First-principles data

## on-top (AbA AbA) configuration of parallel double-layer WS<sub>2</sub>, under a vertical pressure of 4 GPa, sites lettered from the bottom, anions in capitals
optB86b-vdW results
remark: not checked against measurements; sensitive to the choice of valence shells
energy (enthalpy) difference with respect to the AbA BcB configuration: 188.02 meV per unit cell
interlayer gap Δz between the interfacial atomic planes: 3.296 Å

## gaseous [ZnCl2]2
PBE0-D3(BJ) results
dipole moment μ: 0.00 D
energy of the highest-lying occupied molecular orbital: -8.93 eV
calculated HOMO-LUMO separation: 7.01 eV
ZPE: 14.7 kJ mol⁻¹
S°_298: 416 J/(mol K)
calculated harmonic wavenumber of the strongest IR absorption band: 434 1/cm

## W (space group Im-3m), under a constant hydrostatic pressure of 4 GPa, in shear on (112) along [-1-11], other stresses relaxed, stress and strain counted from the hydrostatic state
GGA-PBEsol results
Cauchy shear stress τ under 1.4% shear deformation: 2.34 GPa
Cauchy shear stress τ under 3.5% shear deformation: 5.78 GPa
Cauchy shear stress τ under 7% shear deformation: 10.9 GPa
Cauchy shear stress τ under 10.5% shear deformation: 15.1 GPa
Cauchy shear stress τ under 14% shear deformation: 17.8 GPa
Cauchy shear stress τ under 17.5% shear deformation: 18.9 GPa

## two-atom system of uncharged Sb and Te in free space, lowest electronic state found, relative to the separate atoms
scalar-relativistic LDA results
remark: not checked against measurements
interatomic potential at 2.4 Å: -3.808 eV

## polar orthorhombic (Pca21) HfO2 with Y on 12.5% of the cation sites, Ce on 6.25% of the cation sites and compensating vacancies on 3.12% of the O sites, stress-free, one quasi-random Hf26Y4Ce2O62 cell, lowest unconstrained path found for polarization reversal in 32 formula units
GGA-PBEsol results
remark: not checked against measurements; the polar phase is strongly distorted
polarization switching barrier: 65.2 meV per formula unit

## ZrO<sub>2</sub> with the monoclinic P21/c structure and dual cation substitution by Sc (12.5%) and Nb (12.5%), stress-free, one quasi-random Zr24Sc4Nb4O64 cell
r2SCAN+rVV10 results
ρ: 5.676 g cm⁻³
effective phonon frequency of the polar modes: 344 1/cm

## Ir<sub>2</sub>BaSi<sub>2</sub> (space group P2<sub>1</sub>/c), r2SCAN structure, axes b < c < a
r2SCAN+SOC + Boltzmann transport with a constant relaxation time results
remark: the same calculation in r2SCAN missed its lab check on Hall coefficients for a constant mean free path; so anisotropic that a polycrystal's value can lie far from the mean
295 K ordinary Hall coeff. (low field, avg. over directions, − for electrons, + for holes): 1.53 ×10⁻¹⁰ m³/C

## OH/4H-SiC(0001) (one OH on every first-layer Si), reaction Mo(CO)6 → Mo(CO)5* + CO, 0.98 nm² cell, gas at 10 Pa
transition-state theory on optB88-vdW//r2SCAN+rVV10 results
remark: r2SCAN+rVV10 missed its lab check on sticking probabilities; on the hexagonally stacked one of this polytype's two terraces
log₁₀ of the net reaction rate per surface site (s⁻¹) at 150 °C, side reactions ignored: -11.4
log₁₀ of the net reaction rate per surface site (s⁻¹) at 250 °C, side reactions ignored: -9.1
log₁₀ of the net reaction rate per surface site (s⁻¹) at 350 °C, side reactions ignored: -7.6
log₁₀ of the net reaction rate per surface site (s⁻¹) at 450 °C, side reactions ignored: -6.4

## the reaction Al(C2H5)* → Al* + C2H5* on Al-terminated γ-TiAl(110)
harmonic transition-state theory on r2SCAN+rVV10//rev-vdW-DF2 results
remark: the same calculation in rev-vdW-DF2 missed its lab check on barriers; the slab's lower magnetic state isn't used
log10 of the forward rate coefficient in s⁻¹ at 200 °C: -1.5
log10 of the forward rate coefficient in s⁻¹ at 300 °C: 0.9
log10 of the forward rate coefficient in s⁻¹ at 400 °C: 2.6
log₁₀(k_−1/s⁻¹), reverse step, per site with θ = 1 for each reacting adsorbate, T = 300 °C: 11.4

## BaTiO<sub>3</sub> perovskite, (111) film at -2% biaxial strain, space group R3m, pseudocubic axes a ≤ b ≤ c, single domain at 0 K and fixed strain
GGA-PBEsol results
remark: the same calculation in r2SCAN+rVV10 missed its lab check; functionals disagree over twofold along one direction; the cell is polar, so this may be a frozen ferroelectric's response
average static dielectric constant: 73.9
static k value in the film thickness direction: 55.2
a-axis static dielectric constant: 73.3
static dielectric tensor component ε<sub>bb</sub>: 73.3
c-axis static κ: 74.9

## clean molybdenum (110) surface, full inhibitor layer of acetone (bound by acetone → C3H5O* + ½ H2), 1.54 nm² cell, 4.6 molecules per nm²
r2SCAN+rVV10 results
remark: this method missed its lab check on layers' densities and losses
mean ΔE<sub>rxn</sub> per molecule: -1.77 eV
reaction energy for re-adsorption of the most weakly bound molecule: -1.31 eV

## clean NiSi(010) slab (Miller indices referred to the Pnma cell with b shortest), surface Si atom (bonded to 4 Ni and Si, and to As of the adsorbate; 0.1 Å above the adsorbate-free surface's top heavy atom) beside reacted AsH3 (split into AsH (on Ni and Si) and 2 × H (on Si)), coverage 0.89 per nm²
PBEsol ΔSCF on r2SCAN+rVV10 geometries results
remark: its lab check passed, but had no case like this; the thin slab distorts; the surface is metastable, as it has a lower form; other products may be lower
Si 2p3/2 core-electron binding energy (CEBE) from E<sub>F</sub> on a scale anchored to one measured line: 99.63 eV
Si 2p3/2 core-level shift with respect to the substrate line: -0.14 eV